Computed values

At the vdW-DF2 level, pyridine adsorbed on bare Pt(111) (coverage 0.94 per nm², intact) shows a shortest bond from adsorbate N to surface Pt of 2.17 Å.